Computed values

DFT-r2SCAN gives BaCuTe$_{2}$ [P4/nmm] (-0.5% biaxial strain in the (001) plane) a volume of 31 Å³ per atom.